DFT results

porous organosilicate glass (SiCOH) with a CH3:Si ratio of 2:3 (Si₂₇C₁₈O₄₅H₅₄ model), reaction Si-O + H2O → Si-OH + H-O of one molecule with one Si-O bond, local geometry of one site selected for a low transition state: Si–O 1.61 Å, Si–O–Si 133°, 4 O nearest neighbours at the attacked Si, 2 Si at the leaving O by r2SCAN+rVV10 (remark: the glass is a bond-switching model) => zero-point correction to the energy of the molecule beside the bond before it reacts (relative to the free gas and the empty glass) 0.06 eV, zero-point correction to the transition-state energy (relative to the free gas and the empty glass) 0.00 eV, zero-point correction to the reaction energy (from the free gas and the empty glass) 0.10 eV
hydrogenated amorphous silicon carbonitride (SiCN:H) with 39% H (modelled as Si36N22C28H54), reaction Si-N + NH3 → Si-NH2 + H-N of one molecule with one Si-N bond, at one 1.72 Å bond picked as typical, with the attacked Si bonded to 2 N and 2 C, and the leaving N to 3 Si at angles of 113° and 121° to the bond by r2SCAN+rVV10 (remark: the glass is a bond-switching model) => zero-point correction to the energy of the molecule beside the bond before it reacts (relative to the free gas and the empty glass) 0.03 eV
PSG with a cation fraction P/(P + Si) of 1/9 (model Si₃₂P₄O₇₄), reaction Si-O + NH3 → Si-NH2 + H-O of one molecule with one Si-O bond, at a typical Si–O–Si linkage of 161°, breaking bond 1.6 Å, target Si bonded to 4 O, leaving O to 2 Si by r2SCAN+rVV10 (remark: the glass is a bond-switching model) => zero-point correction to the energy of the molecule beside the bond before it reacts (relative to the free gas and the empty glass) 0.06 eV